{"compound": "LaScPd2Ga2", "system": "(10-10) film, about 12 Å thick", "method": "GGA-PBEsol", "lattice constant a [Å]": 4.432, "lattice constant b [Å]": 6.841, "mean distance to the nearest neighbour [Å]": 2.674, "height between the outermost atoms [Å]": 10.25}
{"compound": "BaGaTaO5", "space_group": "C2/c", "system": "P substituting for O (site 1 of 3), 1 in 20", "method": "r²SCAN", "lattice constant a [Å]": 7.140, "lattice constant b [Å]": 9.429, "lattice constant c [Å]": 7.801, "mean distance from the doped site to its 2 nearest neighbours [Å]": 2.546, "change in volume per atom [%]": 2.341}
{"compound": "SbAsS3", "space_group": "Pnma, no. 62", "system": "point defect Pb_Sb, substituted fraction x = 1/8", "method": "rVV10", "calculated widest gap near the Fermi level [eV]": 1.181, "calculated gap between filled and empty levels [eV]": 0.000, "experiment": "SbAsS3 (amorphous): optical gap 1.87 eV (film, 298 K, indirect allowed Tauc fit, after 532 nm laser illumination, optical transmission)"}
{"compound": "Cu3NiTe4", "space_group": "P-43m, no. 215", "system": "point defect Br_Te, substituted fraction x = 1/16", "method": "AM05", "density of states within about 0.4 eV of the Fermi level [states/eV per atom]": 0.627}
{"compound": "Al6C3N2", "space_group": "R-3m", "system": "Se substituting for C (6-fold site), 1 in 12", "method": "HSE06", "substitution energy [eV]": 2.71}
{"compound": "Nb2TaMo5W", "space_group": "Cm, no. 8", "method": "r2SCAN+D3(BJ)", "calculated band gap [eV]": 0.00}
{"compound": "BaCaAu2", "space_group": "P4/mmm, no. 123", "system": "point defect Sr_Ca, substituted fraction x = 1/8", "method": "LDA", "density of states within about 0.4 eV of the Fermi level [states/eV per atom]": 0.655}
{"compound": "Li2Pb2S3", "space_group": "C2/m, no. 12", "method": "LDA", "remark": "doubtful: it relaxed to a cell whose proportions differ from the given one's by over 8%", "electron effective mass [electron masses]": 0.18}
{"compound": "Ca8PN4", "space_group": "F-43m, no. 216", "system": "(001) slab, film 15.7 angstroms in thickness", "method": "r²SCAN", "density of states within about 0.2 eV of the Fermi level [states/eV per atom]": 0.226}
{"compound": "TiCu2Ga", "space_group": "Fm-3m", "system": "Zn substituting for Cu, 1 in 16", "method": "LDA", "density of states within about 0.4 eV of the Fermi level [states/eV per atom]": 0.471}
{"compound": "NaLaC2O6", "space_group": "Pmc21", "method": "LAK", "calculated widest gap near the Fermi level [eV]": 5.025, "calculated gap between filled and empty levels [eV]": 5.025}
{"compound": "Mg6In2N", "space_group": "Fm-3m, no. 225", "system": "(111) slab, film 20.4 angstroms in thickness", "method": "HSE06", "remark": "doubtful: it includes the strain energy of another functional's geometry", "surface energy [J/m²]": 0.58}
{"compound": "ScInTe2", "system": "(10-10) film, roughly 11 angstroms thick, using the ordered phase's crystallographic axes, outermost indium atoms replaced by gold", "method": "HSE06", "remark": "doubtful: the cells may differ in a second way, such as a distortion that only some of them made, so their differences needn't come from the stated change", "work function [eV]": 4.85}
{"compound": "FeCoAl2", "system": "(110) film, ~8 Å thick, outermost Co replaced by Ir", "method": "r²SCAN", "remark": "doubtful", "work function [eV]": 4.86}
{"compound": "La4AuBr5", "space_group": "C2/m, no. 12", "method": "GGA-PBEsol", "density of states within about 0.2 eV of the Fermi level [states/eV per atom]": 0.539, "shear modulus (Hill average) [GPa]": 10.48, "Young's modulus (Hill average) [GPa]": 26.69, "Poisson's ratio (Hill average)": 0.273, "longitudinal speed of sound in a polycrystal [km/s]": 2.397, "transverse speed of sound in a polycrystal [km/s]": 1.339}
{"compound": "Ca2MnIr4P3", "space_group": "P-4m2, no. 115", "system": "point defect Cu_Ir (site 2 of 3), 12.5% Cu substitution", "method": "PBEsol+DMFT", "remark": "not the ground state", "largest lasting moment of a d shell in the paramagnet [μB]": 3.188, "largest instantaneous moment of a d shell [μB]": 3.422}
{"compound": "AgInS2", "space_group": "Pmn21", "system": "(100) surface, 8.2 Å film", "method": "r2SCAN+D4", "electron affinity [eV]": 4.49}
{"compound": "Si3C", "space_group": "P-3m1, no. 164", "method": "GFN1-xTB (tight binding)", "density of states within about 0.4 eV of the Fermi level [states/eV per atom]": 0.193}
{"compound": "NpOSe", "space_group": "P4/nmm, no. 129", "system": "point defect Sb_Se, substituted fraction x = 1/8", "method": "r²SCAN", "substitution energy [eV]": 1.23}
{"compound": "YLuO3", "space_group": "R3c, no. 161", "method": "HSE06", "lattice constant a [Å]": 5.708, "lattice constant c [Å]": 14.97}
{"compound": "Ba5Nb4O15", "space_group": "P-3m1, no. 164", "system": "point defect Ag_Nb (6-fold site), substituted fraction x = 1/4", "method": "MACE-MPA-0 (machine-learned potential)", "substitution energy [eV]": 11.57}
{"compound": "orthorhombic CuGeO3", "system": "sheet, number of layers: 2", "method": "PBEsol+DMFT", "remark": "not the ground state", "largest lasting moment of a d shell in the paramagnet [μB]": 0.864, "largest instantaneous moment of a d shell [μB]": 0.943}
{"compound": "Li2TlAsSe2S2", "space_group": "Fmm2, no. 42", "method": "GGA-PBEsol", "remark": "doubtful", "static dielectric constant": 14.7}
{"compound": "Cs4Ac3YTe8", "space_group": "C2/m, no. 12", "method": "GGA-PBEsol", "energy of mixing from CsAcTe2 and CsYTe2 in the P63/mmc structure [meV/atom]": 10.88}